Computed values

Task: estimate the DFT-LDA result for Ga2Sc2YN5 [Imm2, No. 44] (uniaxial [001] strain of +0.8%).
Answer: volume 11.0 Å³/atom

Task: estimate the GGA-PBE result for 3R-CoAgO2.
Answer: volume 11.0 Å³/atom

Q: What does PET-OMat-S+D3(BJ) (machine-learned potential) give for ordered WS0.25Se1.5Te0.25 [Cm, No. 8] ((100) plane strained biaxially by -0.75%)?
A: The volume is 20.1 Å³/atom.

Task: estimate the DFT-LDA result for CdCa3 [Fm-3m, No. 225].
Answer: volume 29.3 Å³/atom

Task: estimate the optB88-vdW result for 1T-HfSe2.
Answer: volume 25.6 Å³/atom

Q: What does PET-MAD-S 1.6+D3(BJ) (machine-learned potential) give for YPtBi [F-43m] (+1% uniaxial strain along [111])?
A: The volume is 24.7 Å³/atom.

Task: estimate the GGA-PBE result for ordered MgGe0.5Si0.5O3 [R3, No. 146] (R3 ordering, 25% unlike pairs).
Answer: volume 9.5 Å³/atom

Task: estimate the GFN1-xTB (tight binding) result for GeSi3 [P3m1] (-3% biaxial strain in the (0001) plane).
Answer: volume 21.6 Å³/atom